First-principles data

r2SCAN ΔSCF on r2SCAN+rVV10 geometries gives a Cl atom (bonded to Ta; Cl-Ta 2.31 Å; one of 3 alike) of intact adsorbed TaCl5 on Si₀.₅Ge₀.₅(100)-p(2×2) (clean, asymmetric-dimer model) (areal coverage of 0.82 per square nanometer) (remark: its lab check passed, but had no case like this; one random arrangement of the alloy; partly dissociated, with a bond stretched by over 18%; less sure, as electrons probably drifted into a level that the hole pulls down) a core-level Cl 2p3/2 binding energy (from the vacuum level of the adsorbate-free surface, calibrated to one measured line) of 204.06 eV. r2SCAN+rVV10 predicts that the ligand transfer F* + Ga(CH3)3 → CH3* + GaF(CH3)2, which hands CH3 to a top Ga atom (originally bonded to 5 F) on GaF₃(011̄2), fivefold site (surface unit cell of 2.01 nm²) has a zero-point correction to the reaction energy (from the separated reactants to the separated products) of 0.01 eV. HSE06 ΔSCF on r2SCAN geometries gives a zinc-on-copper substitution in cuprite (dicopper oxide) (charge -1, atom: Zn with 2 O at 1.98 Å and 1 Cu at 2.48 Å, part of the defect) (remark: such values missed their lab check, which had only other elements) a core-level Zn 2p binding-energy shift (relative to Zn on Cu's site at charge +1) of -3.15 eV. HSE06+D3(BJ)//r2SCAN+rVV10 predicts that a single Al adatom on bare rutile TiO2(110) (remark: the same calculation in r2SCAN+rVV10 missed its lab check on metal adatoms; the adatom is metastable, as it's lower once it enters or rearranges the surface; the program warned about an electronic state; may depend on the cell and k-mesh; depends on the slab's thickness) has an adsorption energy from the free atom (negative if bound) of -3.383 eV. r2SCAN with semicore states predicts that an O atom (bonded to 4 In at 2.15 to 2.32 Å) in amorphous In-Ga-O with In:Ga = 2:1 (quenched structure 8, no defects) (remark: such values missed their lab check; a learned potential made the glass) has a quadrupole coupling C_Q of ¹⁷O of -2.89 MHz. rev-vdW-DF2 gives the reaction Ti(C6H6)* → Ti* + C6H6* on Si/Ti-terminated C54-TiSi2(131) (axes a < b < c) (remark: this method missed its lab check; a much lower path may exist; only an estimate, as no saddle converged) an activation barrier from the adsorbed reactant of 1.67 eV. r2SCAN on r2SCAN+rVV10 geometries predicts that one H2O molecule in amorphous GeS2 (remark: not checked against measurements; a learned potential made the glass) has a solution energy at the lowest site (from the free gas, negative if bound, median over 5 cells) of -0.47 eV. rev-vdW-DF2 gives atomic F on the Al-terminated γ-TiAl(110) surface (indices of the four-atom cell, the most weakly bound atom of an adsorbed layer of 10.2 F atoms/nm² (7 per cell), with the others left on the surface, most stable site) a height of F above the clean surface's top atoms of 1.61 Å, a distance from F to the nearest Al of 1.82 Å, a distance from F to the nearest other F of the layer of 2.75 Å and a Bader charge of F of -0.94 e. r2SCAN gives interstitial Pt in alpha-quartz GeO2 in P3121 (remark: a lower state may be missing; the spin is unsure) a unpaired electrons (charge +3) of 1, a unpaired electrons (charge +2) of 0.0, a unpaired electrons (charge +1) of 1, a unpaired electrons (charge 0) of 0.0, a local moment on the Pt atom (charge +3, in its PAW sphere) of 0.69 μB and a local moment on the Pt atom (charge +1, in its PAW sphere) of 0.71 μB. r2SCAN predicts that Sb substituting for Si at the coincidence interface of Si-terminated NiSi2(111) with N-terminated TiN(111) (substituting for Si 3.2 Å from the interface plane, one solute atom per 0.88 nm², matched at 7:12 surface cells, rotated by 10.9°, TiN strained by -2.8% and -2.8%) (remark: not checked against measurements; an idealized interface, with no sites tried inside the TiN) has a segregation energy from a substitutional site in bulk NiSi2 (negative if bound) of -1.20 eV. r2SCAN predicts that an In atom (bonded to 5 O; 2.95 Å from the defect) at an O vacancy with one H 2.3 Å away (charge -1; as H on metal; the missing O was bonded to 1 In and 3 Zn; the metals nearest to the vacant site are In at 1.9 Å, Zn at 2.0 Å, Zn at 2.2 Å, Zn at 2.2 Å and In at 3.0 Å) in amorphous In-Zn oxide (In:Zn = 1:1) (remark: not checked against measurements; a learned potential made the glass; it may ionize in a larger cell; metals trap two of the electrons, and in HSE06 such forms are almost never as stable as charge +1; without the cell's charged background, about 0.2 eV higher per unit of positive charge; with the core hole its sign may differ) has an initial-state In 1s binding-energy shift (relative to its element's mean in the defect-free film) of -0.07 eV and an initial-state In 1s binding-energy shift (relative to the same atom without the defect) of 0.05 eV. PBEsol gives single-layer SnS-type Sn₂SSe with upper Sn/S and lower Sn/Se atoms (PE phase, fully optimized cell) (remark: not checked against measurements) an energy relative to the polar form of 9.82 meV per 4-atom cell. HSE06 gives a silver-on-magnesium substitution in magnesia in Fm3̄m (spin magnetic moments of 2 and 1 μB in charge states +1 and 0, respectively) (remark: such energies were too low in their lab check) a vertical emission energy if radiative (electron capture at charge +1) of 3.71 eV, a vertical photoionization energy (electron release from charge 0) of 5.97 eV, a vertical emission energy if radiative (hole capture at charge 0) of 0.57 eV and a vertical photoionization energy (hole release from charge +1) of 2.83 eV. HSE06 on r2SCAN geometries predicts that the recoil ejection of O from the surface of rearranged form of fluorinated β-Ga2O3(010), with terminal F and bridging F (kick 50° from the outward normal at a random open azimuth to the O atom with 3 O-Ga bonds to the surface, 1.75 Å below the highest atom, 1.37 nm² cell at 0 K) (remark: not checked against measurements) has a frozen-atom removal energy (to take neutral O far away with every atom frozen) of 7.76 eV. DD-PBE0 on HSE06 geometries gives Cd on Ga's site next to Cd on Ga's site in wurtzite GaN in P63mc (charge +1, spin 3/2, about C1 symmetry, nucleus: N with 3 Ga at 1.94 to 1.96 Å and 1 Cd at 2.23 Å, 3.6 Å from the atom with the most spin) an isotropic ¹⁴N hyperfine coupling a of 4.56 MHz, an axial ¹⁴N hyperfine coupling b (A∥ = a + 2b) of 6.82 MHz, a quadrupole coupling eQVzz/h of ¹⁴N of 2.76 MHz and a net spin on the atom (in its Voronoi cell) of 0.429 electrons. r2SCAN+rVV10 gives a cluster of 3 gold atoms on an octahedrally coordinated (1T) PtSe₂ monolayer (without surface reaction) (remark: this method missed its lab check) an energy of the heaped or upright form less the flat-lying form of -0.62 eV. RPBE//rev-vdW-DF2 gives AlH(CH₃)₂* → AlH(CH₃)* + CH₃* on the (110) face of NiAl, Al/Ni-terminated, with 3.2 PF₃ nm⁻² preadsorbed (0.94 nm² surface supercell) an activation barrier from the adsorbed reactant of 0.48 eV, a reverse activation barrier from the separately adsorbed products of 0.65 eV, an energy of the transition state relative to the gas-phase reactant of 0.02 eV and an energy of the transition state less that on the clean surface, both relative to the gas of 0.55 eV. LAK on r2SCAN geometries gives an O atom (bonded to 2 In and 2 Zn; to 2 In and 1 Zn without the defect; 2.41 Å from the defect) at interstitial H (charge -1; as H on metal; nearest metals Ga at 1.7 Å, Zn at 2.2 Å, In at 2.2 Å, Zn at 2.8 Å and In at 3.1 Å) in amorphous oxide with a metal composition of In:Ga:Zn = 1:1:2 (remark: such values missed their lab check; a learned potential made the glass; usually not the lowest form at this charge) a quadrupole coupling C_Q of ¹⁷O of 3.40 MHz. PBEsol ΔSCF on r2SCAN+rVV10 geometries predicts that a surface Ta atom (bonded to 5 O, and to O of the adsorbate; 3.7 Å below the adsorbate-free surface's top heavy atom) beside intact adsorbed acetic acid on amorphous Ta₂O₅ with 4.7 OH groups/nm² (areal coverage of 0.79 per square nanometer) (remark: its lab check passed, but had no case like this; one small patch, and a learned potential made the glass; the surface is metastable, as it has a lower form; at best metastable, as a reacted form is lower; less sure for a transition metal in a compound) has a core-level Ta 4f7/2 binding-energy shift (relative to the substrate's own line) of -0.14 eV. r2SCAN+rVV10//rev-vdW-DF2 predicts that the reaction 3 TaSi2(s) + TaH3Cp2(g) → 6 SiC(s) + 4 TaC(s) + 13/2 H2(g) (remark: this method missed its lab check, putting depositions too far uphill) has an electronic reaction energy of -5.74 eV, a reaction free energy with each gas at 1 bar (200 °C) of -9.71 eV, a reaction free energy with each gas at 1 bar (300 °C) of -10.28 eV and a reaction free energy with each gas at 1 bar (400 °C) of -10.86 eV. optB88-vdW//rev-vdW-DF2 predicts that COOH adsorbed on Rh(211) already carrying 9.4 CO adsorbates per square nanometre (1.07 nm² surface supercell) (remark: the same calculation in rev-vdW-DF2 missed its lab check on clean surfaces; the layer rearranges into a higher form than its reference, and a lower one may exist) has a formation energy (against H2O(g), CH4(g) and H2(g)) of 1.60 eV and a change in adsorption energy from the clean surface (positive if weaker) of 0.70 eV. r2SCAN on HSE06 geometries predicts that a defect pair of a calcium-on-yttrium substitution and a germanium-on-yttrium substitution in cubic yttrium(III) oxide (charge +2, spin 1, on the Y site with 6 O at a mean 2.28 Å and the Y site with 6 O at a mean 2.28 Å, about C1 symmetry, nucleus: O with 3 Y at 2.25 to 2.35 Å, 4.65 Å from the atom with the most spin) has a quadrupole coupling eQVzz/h of ¹⁷O of -13.2 MHz and a net spin on the atom (in its Voronoi cell) of 0.743 electrons. r2SCAN gives Mg-substituted GaP (F-43m, 3.12% Mg occupancy on the Ga site, 7.7×10²⁰ cm⁻³) (periodic dopants in charge state q = 0, undoped lattice parameters from r2SCAN, w/o SOC) (remark: not checked against measurements) a Fermi level below the valence band edge of 0.200 eV and a Fermi level below the conduction band edge of 2.039 eV. RPBE//rev-vdW-DF2 gives AlH2(Me-amd) adsorbed on Al-terminated Ni2Al3(10-11) (Me-amd: N,N'-dimethylacetamidinate) (remark: the same calculation in rev-vdW-DF2 missed its lab check) an adsorption energy (negative if bound) of -1.24 eV and a formation energy (against Al(s), CH4(g), NH3(g) and H2(g)) of 3.75 eV. HSE06 gives a defect pair of a germanium-on-aluminum substitution and an oxygen-on-nitrogen substitution in w-aluminum nitride (charge +1, spin 1/2, about Cs symmetry, nucleus: N with 1 Ge at 1.89 Å and 3 Al at 1.90 to 1.93 Å, 1.89 Å from the atom with the most spin, mean of 2 alike) (remark: this charge is never the stable one) a net p spin on the atom (in its PAW sphere) of 0.053 electrons. r2SCAN+rVV10 predicts that an M-phase (P21/c) ZrO₂ (1̄11) film with 6 layers of metal ions and vacuum on both sides (clean, co-doped with 1 Al_Zr + 1 F_O per 44 Å² cell in the outermost cation layer) (remark: not checked against measurements) has a shortest distance from Al to F of 3.10 Å and a mean change in the bond vectors far from the dopants of 0.02 Å. LAK + defect scattering theory predicts that a defect pair of an interstitial oxygen atom and a hafnium vacancy defect in Al₃Hf in I4/mmm (TiAl3 prototype, Pearson symbol tI8) (remark: not checked against measurements) has a residual resistivity in the dilute limit (averaged over directions) of 35.5 μΩ cm per at.%. RPBE//r2SCAN+rVV10 gives the etch step (*N)SiF3 + CHF3(g) → *N(CHF2) + SiF4(g) (CHF3 breaking the last Si-N back bond; once the site has reacted with 2 HF) on (0001) surface of β-Si₃N₄ terminated by NH₂ (6.0 nm⁻²) and NH (6.0 nm⁻²) (1.50 nm² supercell) (remark: r2SCAN+rVV10 missed its lab check on barriers) an activation barrier (from the adsorbed state) of 3.60 eV, a transition-state energy (relative to the separated reactants) of 3.77 eV, a reverse barrier (from the adsorbed products) of 3.99 eV and an overall barrier (largest rise from any state to a later one, desorption included) of 3.77 eV. r2SCAN with a full core hole predicts that an O atom (neighbours Ga at 1.79 Å (which has 4 O), Zn at 1.94 Å (5 O), Zn at 1.95 Å (4 O)) in amorphous Ga-Zn-O with Ga:Zn = 1:1 (sample 2, generated by quenching, no defect introduced, smeared by 1 eV, energy axis anchored to the peak position measured for ZnO) (remark: not checked against measurements; a learned potential made the glass) has a peak cross-section of the O K-edge absorption (1st of 2 peaks) of 1.13 Mb and a peak cross-section of the O K-edge absorption (2nd of 2 peaks) of 0.40 Mb. r2SCAN gives Si on Al's site next to a vacancy of Al in θ-Al2O3 in C2/m (charge -2, C2h symmetry, atom: the defect's Si, with 6 O as neighbours) an on-site force constant (stiffest axis, with all other atoms held) of 42.9 eV/Å², an on-site force constant (middle axis, with all other atoms held) of 24.6 eV/Å² and an on-site force constant (softest axis, with all other atoms held) of 18.4 eV/Å². r2SCAN gives Pca2₁ ZrO₂ with 3.12% Zn on cation sites, compensated by vacancies on 1.56% of O sites ((001) epitaxial film, biaxial strain of 0%, alloy modelled by one Zr₃₁ZnO₆₃ SQS, spatially uniform switching via a tetragonal structure) (remark: not checked against measurements) a switching barrier of 29.8 meV per formula unit, an energy of the reversed state relative to the start, with the dopants left in place of 7.8 meV per formula unit and a spontaneous polarization (half the charge switched along c) of 47.1 μC/cm². RPBE//r2SCAN+rVV10 predicts that the reaction OH* + MeOH → OMe* + H2O (surface group's replacement) on amorphous InGaZnO₄ with a surface OH density of 6.9 nm⁻² (1.16 nm² surface cell) (remark: not checked against measurements; one patch of a glass that a learned potential made) has an adsorption energy before reaction (negative if bound) of -0.19 eV, a reaction energy (from the separated reactants to the separated products) of 0.27 eV, a reaction energy (from the separated reactants to the separated products, at the best site found) of 0.16 eV, a reaction energy (from the separated reactants to the adsorbed products, before desorption) of 0.16 eV and a desorption energy of the gaseous product of 0.10 eV.